Simulation summary

Crystal; Space group; Method; Formation energy from the elements [eV per atom]
MnPd7; Fm-3m, No. 225; r²SCAN; -0.20